crystal	case	theory	remark	change in adsorption energy from the clean surface (positive if weaker) [eV]
TaI₅ adsorbate on the Al termination of Al₃Ta(110) with an existing C₂H₅ adlayer (5.0 C₂H₅ nm⁻²)	periodic surface cell of 1.4 square nanometres	rev-vdW-DF2	this method missed its lab check on clean surfaces; an adsorbed state may be short-lived; it binds differently on the clean surface	2.04
Ni(CH2CCH2) adsorbed on Ni-terminated δ-Ni2Si(100) (axes b < a < c) precovered with 8.6 SiCl per nm²	1.05 nm² cell	optB88-vdW//rev-vdW-DF2	the same calculation in rev-vdW-DF2 missed its lab check on clean surfaces; the layer has a lower arrangement that the search missed; it binds differently on the clean surface	2.27